Formula	System	Functional	Remark	Result
wurtzite AlN with Zn on 12.5% of the cation sites and compensating vacancies on 4.17% of the N sites	fully relaxed Al42Zn6N46 supercell, one special quasi-random structure	DFT (PBEsol)	the same calculation in r2SCAN+rVV10 missed its lab check	optical permittivity perpendicular to c 4.87; optical permittivity along c 5.20
dissociative attachment of a free electron to SiHCl2Br (gas phase, products SiCl2Br⁻ and H)	-	r2SCAN-D4//ωB97X-D3(BJ)	not checked against measurements	thermochemical threshold energy at 0 K 0.85 eV